DFT results

Within DFT-LDA, Ni4WNb3Ge4 (Pm, no. 6) (remark: doubtful: it includes the strain energy of another functional's geometry) is found to have a ΔH_mix relative to NbNiGe (Pnma) and WNiGe (Pnma) of -6.399 meV atom⁻¹.